First-principles data

Formula	Space group	Case	Theory	Remark	Result
bare W(110)	-	surface W atom (bonded to H and 10 W, and to C of the adsorbate; level with the adsorbate-free surface's top heavy atom) beside reacted SiH(NMe2)3 (split into C6H18N3Si (on W) and H (on W)), coverage 0.88 per nm²	r2SCAN on r2SCAN+rVV10 geometries	other products may be lower	W Bader charge (ground state) 0.23 e; net Bader charge of the core-ionized tungsten atom, core-hole charge included -0.34 e
amorphous SiO2 surface bearing 4.1 OH per square nanometer	-	etch step (*O)SiF3 + PF3(g) → *OPF2 + SiF4(g) (PF3 breaking the last Si-O back bond; once the site has reacted with 2 HF), at the Si that starts bonded to F at 1.56, F at 1.57, F at 1.57 and O at 1.60 Å, whose 1.60 Å bond breaks, 1.45 nm² cell	r2SCAN+rVV10	one patch of a glass that a learned potential made; one site of one small amorphous model; the surface is metastable, as it has a lower form	length of the newly formed O–P bond in the product 1.61 Å
TiO2:Al (rutile, 2 Al_Ti + 1 V_O in 8 f.u.)	-	lowest arrangement found, (001) film at +2% biaxial strain, space group Cm, the ideal rutile cell's axes a ≤ b	PBEsol on r2SCAN+rVV10 geometries	not checked against measurements	average oxygen Born charge along a -2.45 e; mean Born effective charge Z*_bb of O -2.45 e; mean Born effective charge Z*_cc of O -3.02 e
non-crystalline Si3N4 with 4.3 surface NH2 and 4.3 surface NH per square nanometer	-	reaction Mo(CO)6 → MoC6O6(NH2)* (in which the surface's Si-N bond parts, with what it took from the surface in brackets) at a full inhibitor layer of 2,2,6,6-tetramethyl-3,5-heptanedione (enol) (bound by Hthd + NH2* → C11H19O2* + NH3; 1.7 per nm²), less one molecule per cell,, 1.16 nm² cell, gas at 10 Pa	transition-state theory on optB88-vdW//r2SCAN+rVV10	not checked against measurements; its edge-sharing tetrahedra may be unusually reactive; one patch of a glass that a learned potential made; the reference layer relaxed to a lower form; the slab has a lower form; with estimated vibrations	log10 of the rate constant from the adsorbed state in s⁻¹ at 250 °C -2.8
bare Ru(0001) slab	-	N atom (in C4H12N2Si; bonded to 2 C and Si, and to Ru of the surface) of reacted SiH2(NMe2)2 (split into C4H13N2Si (on Ru) and H (on Ru)), coverage 0.99 per nm²	RPBE ΔSCF on r2SCAN+rVV10 geometries	not checked against measurements; other products may be lower	core-level N 1s binding-energy shift (relative to N bonded to 2 C and Si in gaseous SiH2(NMe2)2, after adding the adsorbate-free surface's work function) -0.17 eV
diamond cubic Si	Fd-3m, #227	complex of a carbon substitutional and the chlorine interstitial, charge +1, C1 symmetry, local vibrational mode: the highest of 3, mainly a stretch of Si-C	HSE06 at r2SCAN's lattice	-	harmonic frequency calculated in the 64-atom host supercell with one k-point 667 1/cm
germanium (space group Fd-3m) with a substitutional antimony concentration of 1.4×10²¹ atoms/cm³ (3.12 at.%)	-	periodic array of neutral dopants, at the undoped r2SCAN lattice, no spin-orbit coupling, conduction band edge taken at L	LAK on r2SCAN geometries	not checked against measurements	number of free electrons per dopant atom 1
indium gallium zinc oxide (InGaZnO4)	P2/m, #10	complex of a nitrogen-on-oxygen substitution and a silicon-on-gallium substitution, with its cations ordered, in its lowest form at each charge	DFT-r2SCAN	not checked against measurements	relaxation volume for q = +1, E_F at the VBM -0.2 Å^3; relaxation volume in charge state +1 with the Fermi level at the conduction band minimum 2.9 Å^3